Simulation summary

According to MACE-MPA-0 (machine-learned potential), Mg8Hg4TeS7Se4 (P3m1, No. 156) has a Debye temperature from elastic wave velocities of 204.2 K.
At the r2SCAN level, GaY3 (Cmmm, No. 65) shows a Debye temperature from elastic wave velocities of 260.0 K.
According to PBEsol, NiPS (Pca21) has a Debye temperature from elastic wave velocities of 521.4 K.
At the PBEsol level, Mo8WNb3 (Immm, No. 71) shows a Debye temperature from elastic wave velocities of 426.8 K.